{"compound": "Bi₆TcO₁₂", "space_group": "P-1, No. 2", "method": "DFT-r2SCAN", "me* [m0]": 1.80}
{"compound": "KNa₂AlO₃", "space_group": "Pnma, No. 62", "method": "DFT-r2SCAN", "me* [m0]": 0.44}
{"compound": "Na₃Mg₂RuO₆", "space_group": "C2/m, No. 12", "method": "DFT-r2SCAN", "me* [m0]": 5.30}
{"compound": "Pb₃(BO₃)₂", "space_group": "C2/m, No. 12", "method": "r2SCAN+rVV10", "me* [m0]": 0.59}
{"compound": "Sb₂O₂(CO₃)", "space_group": "Cm, No. 8", "method": "r2SCAN+rVV10", "me* [m0]": 0.66}
{"compound": "GaSnBr₃", "space_group": "R3c, No. 161", "method": "r2SCAN+rVV10", "me* [m0]": 1.10}
{"compound": "Cs₃La₂NpTe₆", "space_group": "C2/m, No. 12", "method": "r2SCAN+rVV10", "me* [m0]": 0.55}
{"compound": "Eu₂H₃Cl", "space_group": "P-3m1, No. 164", "method": "DFT-r2SCAN", "me* [m0]": 0.63}